{"compound": "Tl3AsS3", "space_group": "R3m", "system": "Te substituting for As, 1 in 4", "method": "optB86b-vdW", "remark": "doubtful: it includes the strain energy of another functional's geometry", "substitution energy [eV]": 1.21}
{"compound": "alpha-Ga2O3", "method": "PBE", "remark": "doubtful: it includes the strain energy of another functional's geometry", "formation energy [eV per atom]": -1.80, "experiment": "Ga2O3 (C2/m): formation enthalpy -1079 kJ/mol"}
{"compound": "MnP", "system": "(001)-oriented film, roughly 9 Å in thickness, outermost P sites occupied by B", "method": "PBEsol", "remark": "doubtful: the cells may be in different spin or electronic states, so their differences needn't come from the stated change", "density of states within about 0.2 eV of the Fermi level [states/eV per atom]": 0.636, "spin polarisation near the Fermi level [%]": -28.25, "largest spin moment on one atom [μB]": 1.727}
{"compound": "ordered In0.8Al0.2P0.2As0.8", "space_group": "R3m", "system": "(11-20)-oriented surface, 6.4 Å thick layer", "method": "r2SCAN", "calculated band gap [eV]": 0.81}
{"compound": "ZnGeO2", "space_group": "Pm", "method": "PBEsol", "formation energy [eV per atom]": -1.22}
{"compound": "rhombohedral Al4C3", "space_group": "R-3m", "system": "neutral Al-on-C antisite (6-fold site), under -1.5% of biaxial strain in the (0001) plane, 28-atom cell", "method": "BLYP", "calculated gap between filled and empty levels [eV]": 0.000}
{"compound": "ordered Ba0.5Sr0.5Zr0.5Ti0.5O3", "space_group": "Pmmm", "method": "MACE-MPA-0+D3(BJ) (machine-learned potential)", "shear modulus (Hill average) [GPa]": 88.76, "Young's modulus (Hill average) [GPa]": 225.6, "highest zone-centre vibration of the computed cell [cm⁻¹]": 766.0}
{"compound": "IrCo2Pt", "space_group": "I-4m2", "system": "(100)-oriented surface, 3.7 Å thick layer", "method": "PBEsol", "density of states within about 0.2 eV of the Fermi level [states/eV per atom]": 1.569, "spin polarisation near the Fermi level [%]": -47.17, "largest spin moment on one atom [μB]": 2.033}
{"compound": "Zn2PBr", "space_group": "P3m1", "method": "SevenNet-l3i5+D3(BJ) (machine-learned potential)", "lowest optical phonon at the zone centre (negative if imaginary) [cm⁻¹]": 57.00}
{"compound": "Sc5InN6", "space_group": "C2/m", "system": "(100)-oriented surface, 6.8 Å thick layer", "method": "WC", "calculated band gap [eV]": 0.77}
{"compound": "NiSi2", "space_group": "Fm-3m", "method": "r2SCAN", "density of states within about 0.2 eV of the Fermi level [states/eV per atom]": 0.273, "mean Fermi velocity [10⁵ m/s]": 6.767}
{"compound": "Hf2TiSe3Te3", "space_group": "Cm", "system": "sheet, 1 layer", "method": "PBE+D3(BJ)", "mean distance to the nearest neighbour [Å]": 2.681, "height between the outermost atoms [Å]": 3.573, "lattice constant a [Å]": 3.704, "lattice constant b [Å]": 19.61}